Q: What does r2SCAN give for Ba2YBiO6 [R-3, rhombohedral]?
A: The theoretical bandgap is 2.8 eV.

Task: estimate the r2SCAN result for lithium magnesium germanate [Pmn2_1, orthorhombic].
Answer: magnetic moment per atom 0.0 μB per atom

Task: estimate the HSEsol result for PbGa4S4 [Pa-3].
Answer: magnetic moment per atom 0.0 μB per atom

Q: What does r2SCAN give for Co5Be3GeSi [R3m]?
A: The ρ is 7.39 g/cc, the decomposition energy (negative if stable) is 8 meV atom⁻¹, the energy of cohesion is 4.68 eV per atom and the Fermi-level density of states is 0.23 per eV per atom.

Task: estimate the r2SCAN, without spin-orbit coupling, over all directions result for SrLu2H4O2 [I4/mmm, tetragonal].
Answer: m_e* 0.87 m_0

Q: What does PBE0 give for LuZn3Hf3F21 [P42_12, tetragonal]?
A: The theoretical bandgap is 9.3 eV.

Task: estimate the r2SCAN result for a (111) slab of Ru2VSi [P4/mmm, tetragonal].
Answer: surface energy σ 2.4 J/m^2

Task: estimate the r2SCAN+D4, from the optical spectrum result for Th2Te5 [C2/m, monoclinic].
Answer: conduction-electron plasma energy 3.33 eV

In experiments on ZnSe (F-43m), the thermal conductivity is 18 W/(m K) (polycrystal, CVD).
Q: What does Boltzmann equation in the hybrid HSE06 give for zinc-blende ZnSe [F-43m, cubic] (temperature: 300)?
A: The mean phonon thermal conductivity at 300 K from Boltzmann transport with the HSE06 hybrid functional is 19.20 W/(m K), the smallest eigenvalue of κ_lat (HSE06, phonon BTE, T = 300 K) is 19.20 W/(m K), the HSE06 Boltzmann-transport lattice thermal conductivity anisotropy (highest/lowest direction) at 300 K is 1.00, the avg. phonon linewidth/frequency (300 K, BTE, HSE06) is 0.92 % and the coherence fraction κ_C/κ_L at 300 K (HSE06, BTE) is 0.90 %.

Task: estimate the r2SCAN result for Cs4MgZn5Te8 [P-42m, tetragonal].
Answer: ρ 5.03 g/cc, decomposition energy (negative if stable) 26 meV atom⁻¹ and energy of cohesion 2.57 eV per atom

Task: estimate the r2SCAN+D4 result for NbGaSi [Cmcm].
Answer: E_f -0.5 eV per atom

Q: What does Boltzmann equation in PET-MAD, on a structure that the potential relaxed and DFT didn't, with Ga's mass set to 50.9 give for copper gallium oxide [R-3m, rhombohedral] (temperature: 300, mass of: Ga, mass: 50.9)?
A: The average lattice thermal conductivity at 300 K from the Boltzmann transport equation (machine-learned potential, mass of one element changed) is 29.34 W/(m K), the maximum directional κ_lat at T = 300 K from the phonon BTE with an ML potential and an artificial mass for one element is 46.39 W/(m K), the lattice thermal conductivity along the least conductive direction at 300 K (BTE, machine-learned potential, atomic mass of one element changed) is 20.81 W/(m K), the κ_L,max/κ_L,min at 300 K with the mass of one element altered (MLIP, BTE) is 2.23, the directionally averaged lattice thermal conductivity of the isotopically pure crystal at 300 K from the Boltzmann transport equation using a machine-learned interatomic potential, with a modified mass for one element is 29.98 W/(m K) and the mean relative phonon linewidth at 300 K (BTE, machine-learning potential, one element's mass changed) is 2.42 %.

Q: What does r2SCAN+D4 give for a (0001) slab of 2H-molybdenum diselenide [P6_3/mmc, hexagonal]?
A: The valence band maximum below the vacuum level is 5.3 eV.

Task: estimate the r2SCAN result for a (11-22) slab of AlB2-type lutetium diboride [P6/mmm, hexagonal].
Answer: surface energy σ 2.5 J/m^2

Task: estimate the isotropic Eliashberg theory in r2SCAN result for LiAgGe [P63/mmc] (spin-orbit: if heavy).
Answer: T_c from the isotropic Eliashberg equations using r2SCAN with any SOC correction applied 3.3 K

Task: estimate the HSE06 result for Sn5P12S5 [Pm].
Answer: theoretical bandgap 0.9 eV

Q: What does r2SCAN give for TaWCN [Pmm2, orthorhombic]?
A: The E_f is -0.7 eV per atom.

Task: estimate the Boltzmann equation in PET-MAD, on a structure that the potential relaxed and DFT didn't result for Ge2Ta2O9 [R-3c, rhombohedral] (temperature: 300, grain: 20).
Answer: Tr(κ_L)/3 at 300 K (BTE, ML interatomic potential) 7.42 W/(m K), lattice thermal conductivity along the most conductive direction at 300 K from the Boltzmann transport equation with a machine-learned potential 8.78 W/(m K), MLIP-BTE phonon thermal conductivity at 300 K, minimised over all directions 6.74 W/(m K), ratio of largest to smallest principal lattice thermal conductivity at 300 K from the phonon Boltzmann equation with a machine-learnt potential 1.30, average isotopically pure lattice thermal conductivity at 300 K (BTE, machine-learning potential) 7.46 W/(m K) and average phonon linewidth as a percentage of frequency at 300 K from a BTE calculation with a machine learning potential (MLP) 1.70 %

Task: estimate the r2SCAN result for a (100) slab of NaGdMnTiO6 [Pc, monoclinic].
Answer: surface energy σ 1.3 J/m^2

Task: estimate the r2SCAN result for K2LaAg(BO3)2 [P2_1/c, monoclinic].
Answer: mean atomic volume 15 Å³ per atom

Q: What does r2SCAN+rVV10 give for strontium tungstate [I4_1/amd, tetragonal]?
A: The magnetic moment per atom is 0.0 μB per atom.

Task: estimate the HSEsol result for Li2Ba3Te2F4 [I4/mmm].
Answer: theoretical E_g (direct) 3.36 eV, ρ 5.06 g/cc and decomposition energy (negative if stable) 40 meV atom⁻¹

Task: estimate the phonons alone in r2SCAN, at 300 K result for YBeSi [P-6m2] (spin-orbit: if heavy).
Answer: ρ_ph(300 K) 16.08 μΩ-cm and conduction-electron mean free path at 300 K calculated with r2SCAN plus any correction for spin-orbit interaction 9.6 nm

Task: estimate the r2SCAN result for Li2Cu4TiWTe8 [I-4m2, tetragonal].
Answer: magnetic moment per atom 0.0 μB per atom

Q: What does r2SCAN give for SrMn4Be10As10 [C2/m] (temperature: 300) (remark: without scattering by spins)?
A: The largest principal value of the r2SCAN BTE lattice thermal conductivity tensor at 300 K is 2.17 W/(m K), the isotopically pure average lattice thermal conductivity at 300 K (r2SCAN, BTE) is 1.93 W/(m K), the κ_lat along the a axis at 300 K from the phonon Boltzmann equation in r2SCAN is 2.16 W/(m K), the lattice thermal cond. κ_latt ∥ b (T = 300 K, r2SCAN, Boltzmann eq.) is 1.98 W/(m K) and the r2SCAN BTE lattice thermal conductivity along c at 300 K is 1.64 W/(m K).

Q: What does r2SCAN give for KHf2SbSe6 [P-31m, trigonal]?
A: The mean atomic volume is 32 Å³ per atom.

Task: estimate the r2SCAN+U result for Cu3GeO4 [C2/m, monoclinic].
Answer: ρ 6.06 g/cc and decomposition energy (negative if stable) -10 meV atom⁻¹

Task: estimate the HSE06 result for NdCdPO [P4/nmm, tetragonal] (remark: 4f levels left out).
Answer: theoretical bandgap 2.0 eV

Task: estimate the r2SCAN result for a (0001) slab of Zn2Mo3O8 [P6_3mc, hexagonal] (remark: may be polar).
Answer: surface energy σ 1.0 J/m^2

Task: estimate the r2SCAN result for Al2Ta6O11 [P-3m1].
Answer: theoretical bandgap 1.2 eV

Task: estimate the Boltzmann equation in r2SCAN result for indium monosulfide [Pnnm, orthorhombic].
Answer: off-diagonal share of the lattice thermal conductivity at 300 K from r2SCAN Boltzmann transport 1.31 %, r2SCAN Boltzmann-transport lattice thermal conductivity anisotropy (highest/lowest direction) at 300 K 2.86, r2SCAN BTE phonon thermal conductivity κ_ph in the direction of poorest heat conduction at 300 K 3.08 W/(m K), average phonon linewidth-to-frequency ratio at 300 K from the Boltzmann transport equation with r2SCAN 1.69 % and average lattice thermal conductivity at 300 K from the Boltzmann transport equation with r2SCAN 6.12 W/(m K)

Q: What does r2SCAN give for Zn2In3 [I-43d, cubic]?
A: The E_f is 0.2 eV per atom.